Within B3LYP-D4/C-PCM, HF-induced splitting of SiH(GeH<sub>3</sub>)<sub>2</sub>-OH (SiGe model cluster) at its Si–O bond under aqueous conditions (3 additional explicit water molecules, 1 M etchant, associative mechanism) (remark: this method missed its lab check) is found to have a Gibbs energy rise at 25 °C (between the two points that set ωB97M-V's barrier) of 65.8 kJ/mol.
the aqueous-phase hydrolysis of the Al-N linkage by water in the AlCl2(H2O)-NHAl(OH)2(H2O) cluster representing AlN (3 further explicit waters, in pure water, hydrolysis) was studied in B3LYP-D4/C-PCM (remark: this method missed its lab check; the metal has fewer neighbors than in many solids, so may react far more easily than its film; the metal may hold too few waters; ωB97M-V's barriers on metals are below measured ones; forms with a further bridge, which can be much lower, were left out), where its Gibbs energy rise at 25 °C (between the two points that set ωB97M-V's barrier) equals 57.0 kJ/mol.